Calculated properties

formula  system  functional  remark  thermodynamic threshold (T = 0 K) [eV]
gas-phase ion-pair formation e⁻ + GeCl2(OiPr) → GeCl(OiPr)⁺ + Cl⁻ + e⁻  -  ωB97M-V//ωB97X-D3(BJ)  not checked against measurements  7.63
InHBr⁺ formation from gas-phase InH₂Br (e⁻ + InH₂Br → InHBr⁺ + H + 2e⁻)  -  PBE0-D3(BJ)//ωB97X-D3(BJ)  not checked against measurements  10.04
EI fragmentation IrH(PF₃)₂ + e⁻ → [PF₃]⁺ + IrH(PF₃) + 2e⁻ (gas phase)  -  PBE0-D3(BJ)//ωB97X-D3(BJ)  not checked against measurements  13.28
EI fragmentation Se(NCO)₂ + e⁻ → [NCO]⁺ + Se(NCO) + 2e⁻ (gas phase)  -  ωB97M-V//ωB97X-D3(BJ)  not checked against measurements  14.11
neutral pyridine loss from gaseous HfCl₄(py) upon electron attachment to give HfCl₄⁻  py: pyridine  B2GP-PLYP-D3(BJ)//ωB97X-D3(BJ)  not checked against measurements  0.05
Mo(CO)⁻ formation through loss of neutral PH₃ in DEA to gaseous Mo(CO)(PH₃)  -  r2SCAN-D4//ωB97X-D3(BJ)  not checked against measurements; a ground state's spin is unsure; the neutral has a lower form  0.39
WF₂Cl₂⁺ formation from gas-phase WF₃Cl₂ (e⁻ + WF₃Cl₂ → WF₂Cl₂⁺ + F + 2e⁻)  -  B2GP-PLYP-D3(BJ)//ωB97X-D3(BJ)  not checked against measurements  12.96
GeCl(C₂H₄)⁺ formation from gas-phase GeCl₂(C₂H₄) (e⁻ + GeCl₂(C₂H₄) → GeCl(C₂H₄)⁺ + Cl + 2e⁻)  -  PBE0-D3(BJ)//ωB97X-D3(BJ)  not checked against measurements  10.71
Si(OSiH₃) + Cl⁻ channel of DEA to gaseous SiCl(OSiH₃)  -  PBE0-D3(BJ)//ωB97X-D3(BJ)  not checked against measurements  1.09
Ta(NH₂)₃⁺ formation from gas-phase TaO(NH₂)₃ (e⁻ + TaO(NH₂)₃ → Ta(NH₂)₃⁺ + O + 2e⁻)  -  PBE0-D3(BJ)//ωB97X-D3(BJ)  not checked against measurements  13.77
appearance of H⁺ from gaseous CHBrI under electron impact (co-products: CBrI + 2 e⁻)  -  r2SCAN-D4//ωB97X-D3(BJ)  not checked against measurements  17.45
the gas-phase dissociative electron attachment e⁻ + GaH2(NEtMe) → GaH(NEtMe) + H⁻  -  r2SCAN-D4//ωB97X-D3(BJ)  not checked against measurements  2.67
gas-phase dissociative ionization e⁻ + HfCl4(NHMe2) → HfCl4 + HNMe2⁺ + 2 e⁻  -  PBE0-D3(BJ)//ωB97X-D3(BJ)  not checked against measurements  9.14
gas-phase dissociative electron attachment e⁻ + MeCH=NH → HCNH⁻ + CH3  parent molecule: ethanimine  CCSD(T)//ωB97X-D3(BJ)  not checked against measurements  3.40
gas-phase dissociative electron attachment e⁻ + TaF4(OSiMe3) → TaF3(OSiMe3) + F⁻  -  B2GP-PLYP-D3(BJ)//ωB97X-D3(BJ)  not checked against measurements  2.82
gas-phase ion-pair formation e⁻ + ZrF4(NMe3) → ZrF4⁻ + NMe3⁺ + e⁻  -  B2GP-PLYP-D3(BJ)//ωB97X-D3(BJ)  not checked against measurements  8.40